Calculated properties

| Formula | Symmetry | Case | Theory | Remark | Result |
|---|---|---|---|---|---|
| ScAgSe₂ | R3̄m | - | LAK | - | enthalpy of formation -1.2 eV/atom |
| Fe₆AlSnC₂ | Fm3̄m | - | MACE-MPA-0 (machine-learned potential) | - | V/N 11 Å³/atom |
| CaCu₂Sn₂ | P4/nmm | - | DFT (LDA) | doubtful: it includes the strain energy of another functional's geometry | relative total energy (C2/m phase taken as zero) 32.74 meV atom⁻¹ |
| SbSe₂ | C2/m | (001) in-plane biaxial strain of +1% | r2SCAN+D3(BJ) | - | V/N 28 Å³/atom |